crystal; symmetry; case; method; residual resistivity [μΩ cm]; residual resistivity per defect concentration [μΩ cm per % of sites]
NiAl; Pm-3m; randomly placed Zn atoms on Al sites, 11.8 per 100 lattice sites, or 24% of the Al sites, atoms at rest, averaged over directions; PBEsol + Kubo-Greenwood; 3.3; 0.28